{"formula": "La3FeSiS7", "sg": "P63", "case": "(10-11) surface, ending in half a plane of S over LaS, from the bulk band edges", "xc": "r²SCAN", "ionization potential (IP) [eV]": 4.47}
{"formula": "InSb2S4F", "sg": "C2/m", "case": "(20-1) surface, ending in F over In, from the bulk band edges", "xc": "HSE", "ionization potential (IP) [eV]": 6.56}
{"formula": "triclinic Ca₅(AsO₄)₃F apatite", "case": "(100)-oriented surface, top layer a half-occupied layer of Ca, then 2 O, O and Ca₃As₃O₄F, from the bulk band edges", "xc": "HSE", "ionization potential (IP) [eV]": 7.30}
{"formula": "monoclinic Sn₂OF₅", "sg": "C2/m, No. 12", "case": "(111̄)-oriented surface, top layer F, then SnO, from the bulk band edges", "xc": "r²SCAN", "ionization potential (IP) [eV]": 8.56}
{"formula": "Ga7AlO12", "sg": "P-1", "case": "(110) surface, ending in Ga3AlO8 over 4 Ga, from the bulk band edges", "xc": "HSE", "ionization potential (IP) [eV]": 7.96}
{"formula": "orthorhombic HgP₂", "sg": "Pna2₁, No. 33", "case": "(110)-oriented surface, top layer Hg, then HgP₂, from the bulk band edges", "xc": "HSE", "ionization potential (IP) [eV]": 5.16}
{"formula": "ZnV3O8", "sg": "P1", "case": "(1-10) surface, ending in O over O and V, from the bulk band edges", "xc": "r²SCAN", "ionization potential (IP) [eV]": 6.16}
{"formula": "monoclinic Ba₂LaBiO₆", "sg": "C2/m, No. 12", "case": "(100)-oriented surface, top layer 2 O, then LaBi, from the bulk band edges", "xc": "HSE", "ionization potential (IP) [eV]": 5.86}
{"formula": "tetragonal Ca₃MgTe₄", "sg": "P4/mmm, No. 123", "case": "(001)-oriented surface, top layer MgTe, then CaTe, from the bulk band edges", "xc": "HSE", "ionization potential (IP) [eV]": 5.74}
{"formula": "monoclinic VPS₄", "sg": "C2/m, No. 12", "case": "(001)-oriented surface, top layer 2 S, then S, from the bulk band edges", "xc": "HSE", "ionization potential (IP) [eV]": 6.55}
{"formula": "Rb8ZrMo6O24", "sg": "C2/m", "case": "(11-1) surface, ending in half a plane of O over O, from the bulk band edges", "xc": "r²SCAN", "ionization potential (IP) [eV]": 6.15}
{"formula": "rhombohedral Sr₃(AsO₄)₂", "sg": "R3̄m, No. 166", "case": "(101̄1)-oriented surface, top layer a half-occupied layer of Sr, then Sr and O, from the bulk band edges", "xc": "HSE", "ionization potential (IP) [eV]": 6.06}
{"formula": "monoclinic Pb₂ZrTiO₆", "sg": "Cm, No. 8", "case": "(010)-oriented surface, top layer a half-occupied layer of O, then Pb₂ZrTiO₂, from the bulk band edges", "xc": "r²SCAN", "ionization potential (IP) [eV]": 6.43}
{"formula": "chalcopyrite CdSnP2", "sg": "I-42d", "case": "(110) surface, ending in CdSnP2 over CdSnP2, from the bulk band edges", "xc": "HSE", "ionization potential (IP) [eV]": 5.55}
{"formula": "rhombohedral SiAsSe₃", "sg": "R3̄, No. 148", "case": "(011̄8)-oriented surface, top layer Se, then Se, As (out of SiAs), Si (out of SiAs), Se, Se and Se, from the bulk band edges", "xc": "r2SCAN+rVV10", "ionization potential (IP) [eV]": 5.38}
{"formula": "KCa(NH2)3", "sg": "P21/c", "case": "(001) surface, ending in H over NH (out of NH3), 2 H (out of NH3), N and K, from the bulk band edges", "xc": "r²SCAN", "ionization potential (IP) [eV]": 4.39}